We ran DD-PBE0 on HSE06 geometries on the point defect Cᵢ in gallium monoarsenide (charge 0, spin 1, about Cs symmetry, nucleus: As with 4 Ga at 2.43 to 2.45 Å, 3.48 Å from the atom with the most spin, mean of 4 alike) and found that its arsenic-75 quadrupolar coupling constant C_Q is -13.6 MHz and its net unpaired spin inside the atomic Voronoi polyhedron is 0.032 electrons.